Calculated properties

We ran hybrid DFT (HSE06) on the point defect Al_Sc in B1 scandium monoselenide (1 out of 16) and found that its near-Fermi-level density of states (DOS, window half-width ≈ 0.4 eV) is 0.419 states/eV per atom.
When TaMo2C2 (space group C2/m) is calculated with DFT (r2SCAN), the near-Fermi-level density of states (DOS, window half-width ≈ 0.4 eV) is 0.476 states/eV per atom, the VRH shear modulus G is 114.4 GPa, the Hill Young's modulus E_H is 304.4 GPa, the Poisson's ratio (Hill) is 0.331, the polycrystalline P-wave velocity is 6.404 km/s and the aggregate shear-wave velocity V_S is 3.221 km/s.
We ran vdW-DF on Nb2MoSi2 (space group P4/mbm) and found that its near-Fermi-level density of states (DOS, window half-width ≈ 0.4 eV) is 0.637 states/eV per atom.
We ran DFT (r2SCAN) on P substituting for Ge in Cu2GeSe3 (space group Cm) (1 in 5) and found that its near-Fermi-level density of states (DOS, window half-width ≈ 0.4 eV) is 0.238 states/eV per atom.